Within r2SCAN, MgPd₈Au₂ (No. 12) is found to have a states at the Fermi level of 0.98 per eV per atom.
Y₂NbMnSi₂ (No. 115) was studied in r2SCAN, where its states at the Fermi level equals 0.46 per eV per atom.
Mg₈NiSn₂ (No. 71) was studied in r2SCAN, where its states at the Fermi level equals 0.31 per eV per atom.
Within r2SCAN, ordered Ba₂.₅Sr₀.₅Ag (No. 71) is found to have a states at the Fermi level of 0.88 per eV per atom.
Within r2SCAN, V4MoMn5 (P4/mmm) is found to have a states at the Fermi level of 0.71 per eV per atom.
Within r2SCAN, Sr₂Au₅Zn₂ (No. 123) is found to have a states at the Fermi level of 0.27 per eV per atom.
Within r2SCAN, Au₃Zn₄Ga (No. 123) is found to have a states at the Fermi level of 0.26 per eV per atom.
TiFe₄Pd (No. 216) was studied in r2SCAN, where its states at the Fermi level equals 0.87 per eV per atom.
Y₂Cu₃ (No. 63) was studied in r2SCAN, where its states at the Fermi level equals 0.60 per eV per atom.
Within r2SCAN, Ba₂IrAuGe (No. 129) is found to have a states at the Fermi level of 0.66 per eV per atom.
Ca₃Au₃Zn (No. 12) was studied in r2SCAN, where its states at the Fermi level equals 0.48 per eV per atom.
Y7PtS5 (Cmcm) was studied in r2SCAN, where its states at the Fermi level equals 0.44 per eV per atom.
Pt₂ZnGa₃ (No. 26) was studied in r2SCAN, where its states at the Fermi level equals 0.19 per eV per atom.
WRh₅Ga₄ (No. 123) was studied in r2SCAN, where its states at the Fermi level equals 0.38 per eV per atom.
Within r2SCAN, YRh₄Sn (No. 216) is found to have a states at the Fermi level of 0.78 per eV per atom.
Within r2SCAN, ZrTi2AgN (P4/mmm) is found to have a states at the Fermi level of 0.43 per eV per atom.
Within r2SCAN+rVV10, Pa₂InSb₃ (No. 115) is found to have a states at the Fermi level of 0.50 per eV per atom.
Within r2SCAN, SrPd2AsP (I4/mmm) is found to have a states at the Fermi level of 0.36 per eV per atom.
Gd₄IrCd (No. 216) was studied in r2SCAN, where its states at the Fermi level equals 0.52 per eV per atom.
Sc₂ZrAuN (No. 123) was studied in r2SCAN, where its states at the Fermi level equals 0.59 per eV per atom.
Ti₄SnC₂Sb (No. 187) was studied in r2SCAN, where its states at the Fermi level equals 0.52 per eV per atom.
Within r2SCAN, Ca3PdSi3 (C2/m) is found to have a states at the Fermi level of 0.31 per eV per atom.
NbWMo6 (P4/mmm) was studied in r2SCAN, where its states at the Fermi level equals 0.41 per eV per atom.
Within r2SCAN, Ce₂CoRu (No. 59) is found to have a states at the Fermi level of 0.92 per eV per atom.